{"compound": "ordered Si₂.₅Ge₀.₅C₂", "space_group": "I4̄, no. 82", "system": "biaxial ε∥ = +0.5%, (001) plane", "method": "PET-OMAD-S+D3(BJ) (machine-learned potential)", "lowest optical phonon at the zone centre (negative if imaginary) [cm⁻¹]": 221.0}
{"compound": "beta-Sn₃N₄", "system": "biaxial ε∥ = -3%, (0001) plane", "method": "PET-OMAD-S+D3(BJ) (machine-learned potential)", "energy relative to the unstrained cell [meV/atom]": 18.34, "mean in-plane stress, positive in tension [GPa]": -5.996}
{"compound": "CsCdClI₂", "space_group": "Pmmm, no. 47", "method": "DFT (PBE)", "bulk modulus [GPa]": 18}
{"compound": "SnO₂", "space_group": "P6₃mc, no. 186", "method": "SevenNet-l3i5 (machine-learned potential)", "remark": "doubtful: it includes the strain energy of another functional's geometry", "formation energy [eV per atom]": -1.5, "experiment": "SnO2 (tetragonal, P42/mnm): formation enthalpy -580.7 kJ/mol (298 K)"}